First-principles data

formula	symmetry	system	theory	remark	defect formation energy [eV]
rhombohedral In7P6Sb	R3m	neutral interstitial Sb, 42-atom cell, from the pure elements	r2SCAN	-	2.93
HfZrS4	-	neutral Hf vacancy in a sheet, 24-atom cell, from the pure elements	r2SCAN+D3(BJ)-ATM	doubtful: it includes the strain energy of another functional's geometry	8.16